Relaxed structures from a DFT study of SiH4 adsorbed on Mo(321) precovered with 6.3 Br per nm²

They can include metastable forms and reference structures, such as a clean host or a free molecule. Learned potentials proposed many of the starting structures, and made any amorphous part.

A slab (Br7H4Mo66Si), relaxed in rev-vdW-DF2 with the first 30 atoms held:
78
Lattice="9.9571 0 0 -1.9914 11.1768 0 0 0 25" pbc="T T F"
Mo 0 0 6
Mo 7.966 1.863 6
Mo 5.974 3.726 6
Mo 3.983 5.588 6
Mo 1.991 7.451 6
Mo 0 9.314 6
Mo 2.987 0.532 6.841
Mo 0.996 2.395 6.841
Mo 8.961 4.258 6.841
Mo 6.97 6.121 6.841
Mo 4.978 7.983 6.841
Mo 2.987 9.846 6.841
Mo 5.974 1.065 7.683
Mo 3.983 2.927 7.683
Mo 1.991 4.79 7.683
Mo 0 6.653 7.683
Mo 7.966 8.516 7.683
Mo 5.974 10.379 7.683
Mo 8.961 1.597 8.525
Mo 6.97 3.46 8.525
Mo 4.978 5.322 8.525
Mo 2.987 7.185 8.525
Mo 0.996 9.048 8.525
Mo -0.996 10.911 8.525
Mo 3.983 0.266 9.366
Mo 1.991 2.129 9.366
Mo 0 3.992 9.366
Mo 7.966 5.854 9.366
Mo 5.974 7.717 9.366
Mo 3.983 9.58 9.366
Mo 6.997 0.798 10.206
Mo 4.999 2.672 10.208
Mo 2.998 4.538 10.21
Mo 1.005 6.397 10.222
Mo -0.976 8.255 10.232
Mo 6.998 10.104 10.227
Mo 0.027 1.294 11.028
Mo 4.011 6.906 11.02
Mo 7.992 3.179 11.065
Mo 6.009 5.046 11.062
Mo 2.034 8.77 11.07
Mo 0.037 10.629 11.069
Mo 2.983 1.875 11.831
Mo 4.999 0.013 11.893
Mo 0.994 3.719 11.872
Mo 8.958 5.594 11.911
Mo 6.991 7.444 11.9
Mo 5.015 9.316 11.885
Mo 5.971 2.382 12.714
Mo 3.982 4.219 12.729
Mo 2.013 6.065 12.749
Mo 7.952 0.49 12.779
Mo 0.06 7.925 12.782
Mo 8.016 9.806 12.826
Mo 8.996 2.873 13.444
Mo 3.028 8.496 13.441
Mo 1.033 1.092 13.488
Mo 4.988 6.698 13.461
Mo 1.066 10.514 13.472
Mo 6.944 4.733 13.625
Mo 3.977 1.59 14.324
Mo 2.025 3.464 14.264
Mo -0.076 5.291 14.328
Mo 7.9 7.157 14.324
Mo 5.818 9.058 14.322
Mo 4.012 10.981 14.37
Br 1.208 8.729 15.302
H -0.765 6.485 15.558
Br 7.998 9.488 15.623
H 2.937 4.265 15.736
Br 8.371 3.587 15.827
Br 5.892 5.949 15.818
Br 1.764 1.532 16.063
Si 1.789 5.344 16.104
H 2.718 6.49 16.343
Br 5.481 1.506 16.374
Br 4.598 9.497 16.552
H 1.351 4.878 17.466

A slab (Br7H4Mo66Si), relaxed in rev-vdW-DF2 with the first 30 atoms held:
78
Lattice="9.9571 0 0 -1.9914 11.1768 0 0 0 25" pbc="T T F"
Mo 0 0 6
Mo 7.966 1.863 6
Mo 5.974 3.726 6
Mo 3.983 5.588 6
Mo 1.991 7.451 6
Mo 0 9.314 6
Mo 2.987 0.532 6.841
Mo 0.996 2.395 6.841
Mo 8.961 4.258 6.841
Mo 6.97 6.121 6.841
Mo 4.978 7.983 6.841
Mo 2.987 9.846 6.841
Mo 5.974 1.065 7.683
Mo 3.983 2.927 7.683
Mo 1.991 4.79 7.683
Mo 0 6.653 7.683
Mo 7.966 8.516 7.683
Mo 5.974 10.379 7.683
Mo 8.961 1.597 8.525
Mo 6.97 3.46 8.525
Mo 4.978 5.322 8.525
Mo 2.987 7.185 8.525
Mo 0.996 9.048 8.525
Mo -0.996 10.911 8.525
Mo 3.983 0.266 9.366
Mo 1.991 2.129 9.366
Mo 0 3.992 9.366
Mo 7.966 5.854 9.366
Mo 5.974 7.717 9.366
Mo 3.983 9.58 9.366
Mo 6.971 0.824 10.226
Mo 4.991 2.674 10.24
Mo 3.018 4.523 10.224
Mo 1.023 6.388 10.21
Mo -0.973 8.246 10.21
Mo 6.977 10.116 10.206
Mo 0.037 1.315 11.044
Mo 0.028 10.633 11.002
Mo 7.998 3.175 11.07
Mo 6.017 5.021 11.097
Mo 4.028 6.899 11.063
Mo 2.031 8.763 11.066
Mo 1.016 3.718 11.85
Mo 4.976 9.342 11.836
Mo 4.996 0.012 11.888
Mo 3.03 1.849 11.92
Mo -0.961 5.585 11.881
Mo 6.974 7.449 11.899
Mo 8.059 0.486 12.742
Mo 2.035 6.087 12.731
Mo -0.045 7.933 12.73
Mo 7.962 9.781 12.709
Mo 3.988 4.175 12.847
Mo 5.994 2.277 12.879
Mo 1.01 1.06 13.432
Mo 8.973 3.023 13.49
Mo 7.03 4.789 13.483
Mo 5.04 6.82 13.461
Mo 2.971 8.493 13.507
Mo 0.947 10.373 13.468
Mo 1.939 3.417 14.301
Mo 0.015 5.294 14.271
Mo 5.971 9.074 14.323
Mo 4.015 10.808 14.286
Mo 7.999 7.206 14.352
Mo 3.797 1.544 14.513
H 0.335 9.959 15.133
Br 5.108 5.077 15.318
Br 9.273 1.195 15.384
Br 2.06 6.794 15.412
Br 6.124 1.948 15.594
Si 1.946 10.238 15.727
H 3.653 10.244 16.004
H 3.669 0.589 16.153
Br 8.763 5.676 16.498
Br 7.248 8.748 16.469
Br 2.643 2.929 16.668
H 1.666 9.586 17.039

A slab (Br7H4Mo66Si), relaxed in rev-vdW-DF2 with the first 30 atoms held:
78
Lattice="9.9571 0 0 -1.9914 11.1768 0 0 0 25" pbc="T T F"
Mo 0 0 6
Mo 7.966 1.863 6
Mo 5.974 3.726 6
Mo 3.983 5.588 6
Mo 1.991 7.451 6
Mo 0 9.314 6
Mo 2.987 0.532 6.841
Mo 0.996 2.395 6.841
Mo 8.961 4.258 6.841
Mo 6.97 6.121 6.841
Mo 4.978 7.983 6.841
Mo 2.987 9.846 6.841
Mo 5.974 1.065 7.683
Mo 3.983 2.927 7.683
Mo 1.991 4.79 7.683
Mo 0 6.653 7.683
Mo 7.966 8.516 7.683
Mo 5.974 10.379 7.683
Mo 8.961 1.597 8.525
Mo 6.97 3.46 8.525
Mo 4.978 5.322 8.525
Mo 2.987 7.185 8.525
Mo 0.996 9.048 8.525
Mo -0.996 10.911 8.525
Mo 3.983 0.266 9.366
Mo 1.991 2.129 9.366
Mo 0 3.992 9.366
Mo 7.966 5.854 9.366
Mo 5.974 7.717 9.366
Mo 3.983 9.58 9.366
Mo 6.975 0.818 10.225
Mo 4.983 2.662 10.238
Mo 3.006 4.518 10.239
Mo 1.027 6.378 10.21
Mo -0.977 8.263 10.222
Mo 6.985 10.105 10.202
Mo 0.047 1.322 11.049
Mo 7.984 3.184 11.035
Mo 0.028 10.654 11.023
Mo 6.007 5.015 11.081
Mo 4.021 6.889 11.062
Mo 2.037 8.755 11.06
Mo 4.994 0.001 11.88
Mo 3.035 1.859 11.947
Mo 1.004 3.714 11.894
Mo -0.965 5.582 11.855
Mo 6.981 7.458 11.897
Mo 4.99 9.329 11.858
Mo 8.057 0.508 12.667
Mo 0.005 7.958 12.681
Mo 2.001 6.072 12.775
Mo 7.993 9.819 12.773
Mo 5.997 2.264 12.866
Mo 3.989 4.157 12.854
Mo 5.005 6.778 13.441
Mo 0.994 1.08 13.498
Mo 8.961 2.986 13.455
Mo 6.987 4.8 13.456
Mo 2.996 8.451 13.505
Mo 1.018 10.378 13.465
Mo -0.109 5.458 14.286
Mo 8.028 7.113 14.263
Mo 5.974 9.121 14.346
Mo 4.075 10.786 14.266
Mo 1.854 3.277 14.395
Mo 3.855 1.548 14.575
H 0.49 9.809 15.114
Br 5.09 5.015 15.28
Br 6.321 1.885 15.543
Br 1.972 6.733 15.465
Br 7.784 10.982 15.464
Si 2.043 10.211 15.717
H 3.762 10.221 15.986
Br -0.387 3.573 16.069
H 3.779 0.554 16.176
Br 6.975 7.839 16.51
Br 2.945 2.886 16.703
H 1.788 9.552 17.031

A slab (Br7H4Mo66Si), relaxed in rev-vdW-DF2 with the first 30 atoms held:
78
Lattice="9.9571 0 0 -1.9914 11.1768 0 0 0 25" pbc="T T F"
Mo 0 0 6
Mo 7.966 1.863 6
Mo 5.974 3.726 6
Mo 3.983 5.588 6
Mo 1.991 7.451 6
Mo 0 9.314 6
Mo 2.987 0.532 6.841
Mo 0.996 2.395 6.841
Mo 8.961 4.258 6.841
Mo 6.97 6.121 6.841
Mo 4.978 7.983 6.841
Mo 2.987 9.846 6.841
Mo 5.974 1.065 7.683
Mo 3.983 2.927 7.683
Mo 1.991 4.79 7.683
Mo 0 6.653 7.683
Mo 7.966 8.516 7.683
Mo 5.974 10.379 7.683
Mo 8.961 1.597 8.525
Mo 6.97 3.46 8.525
Mo 4.978 5.322 8.525
Mo 2.987 7.185 8.525
Mo 0.996 9.048 8.525
Mo -0.996 10.911 8.525
Mo 3.983 0.266 9.366
Mo 1.991 2.129 9.366
Mo 0 3.992 9.366
Mo 7.966 5.854 9.366
Mo 5.974 7.717 9.366
Mo 3.983 9.58 9.366
Mo 6.983 0.809 10.236
Mo 4.995 2.666 10.205
Mo 3.004 4.54 10.212
Mo 1.032 6.395 10.214
Mo -0.986 8.253 10.23
Mo 6.98 10.105 10.216
Mo 2.033 8.784 11.049
Mo 0.035 1.3 11.064
Mo 8.014 3.165 11.072
Mo 6.016 5.027 11.06
Mo 4.028 6.914 11.076
Mo 0.023 10.631 11.053
Mo 4.995 0.004 11.868
Mo 2.999 1.866 11.865
Mo 1.037 3.727 11.868
Mo -0.992 5.571 11.864
Mo 6.973 7.461 11.893
Mo 4.999 9.324 11.9
Mo 7.963 0.444 12.743
Mo 4.035 4.211 12.731
Mo 2.008 6.087 12.726
Mo 0.001 7.9 12.711
Mo 5.978 2.31 12.81
Mo 7.946 9.771 12.823
Mo 0.986 10.422 13.427
Mo 0.957 1.154 13.505
Mo 8.982 2.869 13.498
Mo 7.037 4.898 13.456
Mo 4.967 6.69 13.492
Mo 2.958 8.598 13.499
Mo 3.936 1.553 14.297
Mo 2.012 3.421 14.297
Mo 0.004 5.313 14.288
Mo 7.927 7.086 14.345
Mo 5.929 8.995 14.392
Mo 3.883 10.847 14.386
Br 7.015 3.033 15.265
Br 1.532 7.367 15.346
Br -0.921 10.455 15.306
Br 4.033 4.871 15.401
H -1.067 6 15.608
H 1.712 2.876 16.116
Br 5.659 10.758 16.29
Si 0.551 3.975 16.421
Br 6.657 7.543 16.522
Br 4.417 0.539 16.567
H -0.455 3.074 17.065
H 1.196 4.75 17.537

A slab (Br7H4Mo66Si), relaxed in rev-vdW-DF2 with the first 30 atoms held:
78
Lattice="9.9571 0 0 -1.9914 11.1768 0 0 0 25" pbc="T T F"
Mo 0 0 6
Mo 7.966 1.863 6
Mo 5.974 3.726 6
Mo 3.983 5.588 6
Mo 1.991 7.451 6
Mo 0 9.314 6
Mo 2.987 0.532 6.841
Mo 0.996 2.395 6.841
Mo 8.961 4.258 6.841
Mo 6.97 6.121 6.841
Mo 4.978 7.983 6.841
Mo 2.987 9.846 6.841
Mo 5.974 1.065 7.683
Mo 3.983 2.927 7.683
Mo 1.991 4.79 7.683
Mo 0 6.653 7.683
Mo 7.966 8.516 7.683
Mo 5.974 10.379 7.683
Mo 8.961 1.597 8.525
Mo 6.97 3.46 8.525
Mo 4.978 5.322 8.525
Mo 2.987 7.185 8.525
Mo 0.996 9.048 8.525
Mo -0.996 10.911 8.525
Mo 3.983 0.266 9.366
Mo 1.991 2.129 9.366
Mo 0 3.992 9.366
Mo 7.966 5.854 9.366
Mo 5.974 7.717 9.366
Mo 3.983 9.58 9.366
Mo 6.967 0.825 10.226
Mo 4.996 2.669 10.245
Mo 3.021 4.521 10.225
Mo 1.031 6.386 10.197
Mo -0.973 8.252 10.2
Mo 6.977 10.117 10.207
Mo 0.029 10.644 10.999
Mo 0.027 1.328 11.054
Mo 7.992 3.166 11.111
Mo 6.025 5.013 11.099
Mo 4.036 6.895 11.06
Mo 2.038 8.771 11.056
Mo 4.983 9.34 11.845
Mo 5.002 0.009 11.896
Mo 3.035 1.848 11.906
Mo 1.007 3.718 11.866
Mo -0.947 5.567 11.855
Mo 6.989 7.439 11.892
Mo 2.053 6.114 12.712
Mo -0.009 7.941 12.673
Mo 7.976 9.781 12.706
Mo 8.056 0.478 12.758
Mo 4.003 4.164 12.842
Mo 5.989 2.26 12.91
Mo 1.015 1.082 13.421
Mo 7.017 4.807 13.54
Mo 5.043 6.83 13.459
Mo 2.968 8.484 13.512
Mo 0.951 10.374 13.461
Mo 8.961 2.989 13.59
Mo 0.019 5.386 14.219
Mo 1.977 3.416 14.263
Mo 8.035 7.193 14.25
Mo 5.978 9.058 14.335
Mo 4.004 10.782 14.303
Mo 3.771 1.542 14.54
H 0.326 9.949 15.12
Br 9.228 0.899 15.321
Br 5.014 5.082 15.301
Br 1.932 6.782 15.449
Br 6.09 1.907 15.636
Si 1.926 10.22 15.726
H 3.636 10.213 16.015
Br 8.508 4.321 16.067
H 3.652 0.57 16.164
Br 7.278 8.339 16.475
Br 2.574 2.889 16.669
H 1.635 9.568 17.037

A slab (Br7H4Mo66Si), relaxed in rev-vdW-DF2 with the first 30 atoms held:
78
Lattice="9.9571 0 0 -1.9914 11.1768 0 0 0 25" pbc="T T F"
Mo 0 0 6
Mo 7.966 1.863 6
Mo 5.974 3.726 6
Mo 3.983 5.588 6
Mo 1.991 7.451 6
Mo 0 9.314 6
Mo 2.987 0.532 6.841
Mo 0.996 2.395 6.841
Mo 8.961 4.258 6.841
Mo 6.97 6.121 6.841
Mo 4.978 7.983 6.841
Mo 2.987 9.846 6.841
Mo 5.974 1.065 7.683
Mo 3.983 2.927 7.683
Mo 1.991 4.79 7.683
Mo 0 6.653 7.683
Mo 7.966 8.516 7.683
Mo 5.974 10.379 7.683
Mo 8.961 1.597 8.525
Mo 6.97 3.46 8.525
Mo 4.978 5.322 8.525
Mo 2.987 7.185 8.525
Mo 0.996 9.048 8.525
Mo -0.996 10.911 8.525
Mo 3.983 0.266 9.366
Mo 1.991 2.129 9.366
Mo 0 3.992 9.366
Mo 7.966 5.854 9.366
Mo 5.974 7.717 9.366
Mo 3.983 9.58 9.366
Mo 6.993 0.803 10.233
Mo 5.004 2.659 10.217
Mo 3.009 4.52 10.217
Mo 1.016 6.398 10.201
Mo -0.985 8.258 10.226
Mo 6.986 10.113 10.212
Mo 4.01 6.902 11.03
Mo 0.047 1.312 11.067
Mo 8.009 3.184 11.073
Mo 6.018 5.04 11.062
Mo 2.023 8.771 11.066
Mo 0.029 10.632 11.077
Mo 1.026 3.739 11.823
Mo 3.023 1.841 11.922
Mo -0.966 5.577 11.906
Mo 6.967 7.464 11.855
Mo 4.995 9.305 11.918
Mo 3.009 11.172 11.861
Mo 7.982 0.487 12.732
Mo 3.99 4.236 12.734
Mo 0.01 7.916 12.712
Mo 5.999 2.334 12.788
Mo 2.01 6.079 12.757
Mo 7.961 9.78 12.803
Mo 0.989 1.23 13.492
Mo 8.991 2.915 13.495
Mo 6.994 4.91 13.486
Mo 4.992 6.654 13.494
Mo 2.991 8.501 13.461
Mo 0.995 10.355 13.58
Mo 4.027 1.526 14.293
Mo 2.007 3.513 14.33
Mo 0.104 5.251 14.272
Mo 7.91 7.136 14.338
Mo 5.981 9.013 14.307
Mo 3.859 10.905 14.314
Br 7.066 3.094 15.349
Br -1.062 10.559 15.289
Br 2.21 9.302 15.841
Br 5.755 7.008 16.076
Br 5.542 10.684 16.309
Br -0.536 6.51 16.412
Br 3.183 2.665 16.488
H 2.797 6.005 16.837
Si 2.823 5.997 18.328
H 1.701 5.157 18.837
H 4.119 5.433 18.802
H 2.669 7.391 18.834

A slab (Br7H4Mo66Si), relaxed in rev-vdW-DF2 with the first 30 atoms held:
78
Lattice="9.9571 0 0 -1.9914 11.1768 0 0 0 27.5" pbc="T T F"
Mo 0 0 6
Mo 7.966 1.863 6
Mo 5.974 3.726 6
Mo 3.983 5.588 6
Mo 1.991 7.451 6
Mo 0 9.314 6
Mo 2.987 0.532 6.841
Mo 0.996 2.395 6.841
Mo 8.961 4.258 6.841
Mo 6.97 6.121 6.841
Mo 4.978 7.983 6.841
Mo 2.987 9.846 6.841
Mo 5.974 1.065 7.683
Mo 3.983 2.927 7.683
Mo 1.991 4.79 7.683
Mo 0 6.653 7.683
Mo 7.966 8.516 7.683
Mo 5.974 10.379 7.683
Mo 8.961 1.597 8.525
Mo 6.97 3.46 8.525
Mo 4.978 5.322 8.525
Mo 2.987 7.185 8.525
Mo 0.996 9.048 8.525
Mo -0.996 10.911 8.525
Mo 3.983 0.266 9.366
Mo 1.991 2.129 9.366
Mo 0 3.992 9.366
Mo 7.966 5.854 9.366
Mo 5.974 7.717 9.366
Mo 3.983 9.58 9.366
Mo 6.981 0.808 10.228
Mo 4.995 2.661 10.213
Mo 3.011 4.529 10.235
Mo 1.023 6.384 10.217
Mo -0.973 8.245 10.216
Mo 6.991 10.125 10.201
Mo 0.028 10.629 11.03
Mo 0.033 1.322 11.067
Mo 7.997 3.182 11.08
Mo 6.022 5.035 11.068
Mo 4.028 6.908 11.075
Mo 2.036 8.765 11.064
Mo 7 7.464 11.82
Mo 4.977 0.012 11.857
Mo 3.005 1.853 11.921
Mo 1.019 3.722 11.864
Mo -0.958 5.567 11.925
Mo 5.008 9.303 11.907
Mo 7.976 0.466 12.714
Mo 4 4.212 12.736
Mo 0.011 7.963 12.731
Mo 5.972 2.33 12.81
Mo 2.014 6.061 12.788
Mo 7.985 9.804 12.754
Mo 1 1.048 13.461
Mo 6.967 4.959 13.496
Mo 5.013 6.641 13.496
Mo 3.011 8.636 13.488
Mo 1.008 10.379 13.496
Mo 8.963 2.904 13.583
Mo 3.991 1.556 14.311
Mo 1.866 3.454 14.316
Mo 0.047 5.257 14.299
Mo 7.989 7.243 14.328
Mo 6.082 8.975 14.269
Mo 3.928 10.86 14.342
Br 6.912 3.111 15.291
Br 3.09 6.816 15.348
Br 0.23 1.835 15.847
Br 1.755 10.715 16.077
Br 3.553 3.226 16.311
Br 5.46 10.232 16.412
Br -0.749 6.487 16.481
H -0.997 9.904 18.031
Si -1.316 10.067 19.479
H 7.195 10.391 19.631
H -0.495 11.173 20.046
H -1.012 8.799 20.199

A slab (Br7H4Mo66Si), relaxed in rev-vdW-DF2 with the first 30 atoms held:
78
Lattice="9.9571 0 0 -1.9914 11.1768 0 0 0 27.5" pbc="T T F"
Mo 0 0 6
Mo 7.966 1.863 6
Mo 5.974 3.726 6
Mo 3.983 5.588 6
Mo 1.991 7.451 6
Mo 0 9.314 6
Mo 2.987 0.532 6.841
Mo 0.996 2.395 6.841
Mo 8.961 4.258 6.841
Mo 6.97 6.121 6.841
Mo 4.978 7.983 6.841
Mo 2.987 9.846 6.841
Mo 5.974 1.065 7.683
Mo 3.983 2.927 7.683
Mo 1.991 4.79 7.683
Mo 0 6.653 7.683
Mo 7.966 8.516 7.683
Mo 5.974 10.379 7.683
Mo 8.961 1.597 8.525
Mo 6.97 3.46 8.525
Mo 4.978 5.322 8.525
Mo 2.987 7.185 8.525
Mo 0.996 9.048 8.525
Mo -0.996 10.911 8.525
Mo 3.983 0.266 9.366
Mo 1.991 2.129 9.366
Mo 0 3.992 9.366
Mo 7.966 5.854 9.366
Mo 5.974 7.717 9.366
Mo 3.983 9.58 9.366
Mo 6.993 0.803 10.234
Mo 5.004 2.658 10.217
Mo 3.009 4.52 10.216
Mo 1.015 6.399 10.2
Mo -0.985 8.259 10.227
Mo 6.986 10.113 10.213
Mo 4.01 6.903 11.03
Mo 0.047 1.311 11.068
Mo 8.009 3.183 11.074
Mo 6.019 5.04 11.062
Mo 2.024 8.772 11.067
Mo 0.03 10.633 11.079
Mo 1.025 3.739 11.821
Mo 3.024 1.84 11.924
Mo -0.967 5.578 11.907
Mo 6.968 7.464 11.858
Mo 4.995 9.305 11.92
Mo 3.009 11.173 11.864
Mo 7.983 0.486 12.735
Mo 3.991 4.237 12.73
Mo 0.009 7.917 12.713
Mo 5.997 2.334 12.79
Mo 2.009 6.08 12.756
Mo 7.961 9.781 12.807
Mo 0.992 1.232 13.495
Mo 8.994 2.916 13.495
Mo 6.994 4.91 13.487
Mo 4.989 6.653 13.495
Mo 2.991 8.501 13.461
Mo 0.996 10.356 13.581
Mo 4.029 1.532 14.299
Mo 2.009 3.516 14.327
Mo 0.105 5.253 14.272
Mo 7.904 7.136 14.343
Mo 5.98 9.008 14.312
Mo 3.858 10.906 14.317
Br 7.07 3.089 15.347
Br -1.058 10.562 15.292
Br 2.214 9.291 15.845
Br 5.731 6.994 16.081
Br 5.54 10.676 16.313
Br -0.514 6.511 16.413
Br 3.229 2.762 16.478
H 3.184 6.437 18.858
H 3.301 8.828 19.283
Si 2.804 7.523 19.806
H 1.319 7.573 19.928
H 3.407 7.257 21.141

A slab (Br7Mo66), relaxed in rev-vdW-DF2 with the first 30 atoms held:
73
Lattice="9.9571 0 0 -1.9914 11.1768 0 0 0 25" pbc="T T F"
Mo 0 0 6
Mo 7.966 1.863 6
Mo 5.974 3.726 6
Mo 3.983 5.588 6
Mo 1.991 7.451 6
Mo 0 9.314 6
Mo 2.987 0.532 6.841
Mo 0.996 2.395 6.841
Mo 8.961 4.258 6.841
Mo 6.97 6.121 6.841
Mo 4.978 7.983 6.841
Mo 2.987 9.846 6.841
Mo 5.974 1.065 7.683
Mo 3.983 2.927 7.683
Mo 1.991 4.79 7.683
Mo 0 6.653 7.683
Mo 7.966 8.516 7.683
Mo 5.974 10.379 7.683
Mo 8.961 1.597 8.525
Mo 6.97 3.46 8.525
Mo 4.978 5.322 8.525
Mo 2.987 7.185 8.525
Mo 0.996 9.048 8.525
Mo -0.996 10.911 8.525
Mo 3.983 0.266 9.366
Mo 1.991 2.129 9.366
Mo 0 3.992 9.366
Mo 7.966 5.854 9.366
Mo 5.974 7.717 9.366
Mo 3.983 9.58 9.366
Mo 6.981 0.806 10.21
Mo 4.988 2.666 10.239
Mo 3.01 4.529 10.214
Mo 1.02 6.397 10.214
Mo -0.969 8.252 10.213
Mo 6.986 10.116 10.209
Mo 0.028 1.314 11.06
Mo 8.004 3.17 11.057
Mo 6.021 5.027 11.082
Mo 4.032 6.894 11.078
Mo 2.031 8.757 11.065
Mo 0.045 10.635 11.055
Mo 4.99 9.322 11.817
Mo 2.998 1.875 11.887
Mo 1.011 3.728 11.858
Mo -0.956 5.6 11.886
Mo 6.983 7.439 11.909
Mo 2.996 11.166 11.909
Mo 2.039 6.068 12.734
Mo 7.967 9.774 12.726
Mo 7.973 0.475 12.768
Mo 5.96 2.308 12.751
Mo 3.987 4.171 12.83
Mo -0.032 7.959 12.756
Mo 0.995 1.05 13.454
Mo 8.937 3.036 13.487
Mo 7.014 4.754 13.475
Mo 5.052 6.792 13.482
Mo 2.963 8.557 13.514
Mo 0.963 10.444 13.462
Mo 1.941 3.409 14.286
Mo 0.02 5.309 14.287
Mo 5.978 9.036 14.305
Mo 3.994 10.773 14.269
Mo 3.919 1.537 14.416
Mo 8.005 7.202 14.37
Br 9.011 1.192 15.31
Br 5.108 4.909 15.302
Br 2.072 6.859 15.396
Br 5.41 0.647 16.48
Br 8.785 5.704 16.514
Br 7.173 8.72 16.488
Br 2.57 2.574 16.58
